Simulation summary

tetragonal Pt₄Si (P4/nmm, #129), (113) surface by r2SCAN → work function 5.50 eV
Fe7Co4Ga (P-1), (1-20) surface by r2SCAN → work function 4.80 eV
Mn3FeGe2 (Ibam), (010) surface by r2SCAN → work function 4.14 eV
tetragonal ScPt₅Ge (P4/mmm, #123), (113) surface by r2SCAN → work function 5.05 eV
tetragonal Nd₂Ni₂In (P4/mbm, #127), (301) surface, spin-unpolarized by r2SCAN → work function 3.14 eV
orthorhombic TaSn₂ (Fddd, #70), (001) surface by r2SCAN → work function 4.35 eV
tetragonal Ba₂Gd₅Sb₃Te₄ (I4/mmm, #139), (001) surface by r2SCAN → work function 1.62 eV
monoclinic La₃IrC₄ (C2/m, #12), (111) surface by r²SCAN+rVV10 → work function 2.80 eV
hexagonal VN (P6₃/mmc, #194), (10-12) surface by r2SCAN → work function 3.81 eV; vs experiment: VN (Fm-3m): work function = 3.56 eV
Sc3Ag2Zn2 (I4/mmm), (107) surface by r2SCAN → work function 3.86 eV
rhombohedral Ca₃Ag₂Al₇ (R-3m, #166), (10-14) surface by r2SCAN → work function 3.37 eV
CsSc2OTe2 (P4/mmm), (001) surface by PBEsol → work function 0.97 eV
trigonal Cs₂Ag (P-3m1, #164), (0001) surface by r²SCAN+rVV10 → work function 1.99 eV
rhombohedral CrB₂ (R-3m, #166), (02-21) surface by r2SCAN → work function 4.38 eV; vs experiment: CrB2 (P6/mmm): work function = 3.36 eV (probably effective work function, thermionic emission)
monoclinic YThSi₂ (P2₁/m, #11), (010) surface by r2SCAN → work function 3.08 eV
trigonal AgTi₃Se₆ (P-31m, #162), (0001) surface by r2SCAN → work function 4.18 eV
tetragonal KSc₂OTe₂ (P4/mmm, #123), (001) surface by r2SCAN → work function 1.29 eV
L10 CuAu (P4/mmm), (101) surface by r2SCAN → work function 4.97 eV
trigonal Zr₂SbSe₆ (P-31m, #162), (0001) surface by r²SCAN+rVV10 → work function 6.00 eV
cubic Laves phase PrOs₂, (100) surface by r²SCAN+rVV10 → work function 3.50 eV
ZrIr (Pmma), (001) surface by r2SCAN → work function 4.30 eV
eta2-CuAl, (10-1) surface by r2SCAN → work function 4.41 eV
Ba3InN (Pm-3m), (210) surface by r2SCAN → work function 2.30 eV
orthorhombic IrOs₂O₆ (Pbcn, #60), (001) surface by r2SCAN → work function 5.84 eV